{"compound": "orthorhombic Sr2Ni3Ag4", "space_group": "Fmmm, no. 69", "method": "HSE", "formation energy per atom [eV/atom]": -0.01}
{"compound": "tetragonal CrVNbN3", "space_group": "I4mm, no. 107", "method": "SevenNet-0 (machine-learned potential)", "remark": "doubtful: it relaxed to a cell whose proportions differ from the given one's by over 8%", "formation energy per atom [eV/atom]": -0.83}
{"compound": "orthorhombic Rb2TlBr3", "space_group": "Immm, no. 71", "method": "RPA@r2SCAN", "remark": "doubtful: it includes the strain energy of another functional's geometry", "formation energy per atom [eV/atom]": -1.74}
{"compound": "Heusler ZrCo2Sn", "space_group": "Fm-3m", "method": "WC", "formation energy per atom [eV/atom]": -0.39}
{"compound": "rhombohedral Hf3Ti2C2N3", "space_group": "R3m, no. 160", "method": "HSE", "remark": "doubtful: it includes the strain energy of another functional's geometry", "formation energy per atom [eV/atom]": -1.51}
{"compound": "BaYSi4", "space_group": "P6/mmm", "method": "PET-OMat-S (machine-learned potential)", "formation energy per atom [eV/atom]": -0.44}
{"compound": "monoclinic HAlSO5", "space_group": "C2/c, no. 15", "method": "GGA-PBEsol", "formation energy per atom [eV/atom]": -1.97}
{"compound": "CaMg2La", "space_group": "Fm-3m", "method": "HSE", "remark": "doubtful: it includes the strain energy of another functional's geometry", "formation energy per atom [eV/atom]": -0.14}
{"compound": "Ta3NbW2C3", "space_group": "P3m1", "method": "HSE", "formation energy per atom [eV/atom]": -0.53}
{"compound": "monoclinic AuNiS2", "space_group": "C2/c, no. 15", "method": "RPA@r2SCAN", "formation energy per atom [eV/atom]": -0.26}
{"compound": "orthorhombic ordered K0.2Na0.8I", "space_group": "Immm, no. 71", "method": "AM05", "formation energy per atom [eV/atom]": -1.35}
{"compound": "monoclinic ordered TiS0.5Se1.5", "space_group": "P21/m, no. 11", "method": "r2SCAN+rVV10", "remark": "doubtful: it includes the strain energy of another functional's geometry", "formation energy per atom [eV/atom]": -1.23}
{"compound": "rhombohedral PbHfS3", "space_group": "R-3, no. 148", "method": "GGA-PBEsol", "formation energy per atom [eV/atom]": -1.14}
{"compound": "trigonal Pt2NiIrAl6", "space_group": "P3m1, no. 156", "method": "r²SCAN", "formation energy per atom [eV/atom]": -0.92}
{"compound": "AgHg2GaSe3S", "space_group": "Cm", "method": "LDA", "remark": "doubtful: it includes the strain energy of another functional's geometry", "formation energy per atom [eV/atom]": -0.32}
{"compound": "K2MoF6", "space_group": "P-3m1", "method": "BLYP", "formation energy per atom [eV/atom]": -2.93}
{"compound": "monoclinic ScAlTa2O8", "space_group": "P2, no. 3", "method": "MACE-MPA-0 (machine-learned potential)", "formation energy per atom [eV/atom]": -3.21}
{"compound": "Ga4AlP3As2", "space_group": "Imm2", "method": "GGA-PBEsol", "formation energy per atom [eV/atom]": -0.40}
{"compound": "orthorhombic RhAu4", "space_group": "Immm, no. 71", "method": "HSE", "remark": "doubtful: it includes the strain energy of another functional's geometry", "formation energy per atom [eV/atom]": 0.12}
{"compound": "Au5Cu3", "space_group": "P4/mmm", "method": "r2SCAN+SOC", "formation energy per atom [eV/atom]": -0.06}
{"compound": "YLuAu2In4", "space_group": "Amm2", "method": "HSE", "formation energy per atom [eV/atom]": -0.57}
{"compound": "triclinic ZnS2O7", "space_group": "P-1, no. 2", "method": "SevenNet-l3i5 (machine-learned potential)", "formation energy per atom [eV/atom]": -1.31}
{"compound": "PtNi4", "space_group": "I4/mmm", "method": "vdW-DF-C09", "remark": "doubtful: it includes the strain energy of another functional's geometry", "formation energy per atom [eV/atom]": 0.01}
{"compound": "rhombohedral Ga5N3P2", "space_group": "R3m, no. 160", "method": "SevenNet-l3i5 (machine-learned potential)", "formation energy per atom [eV/atom]": -0.22}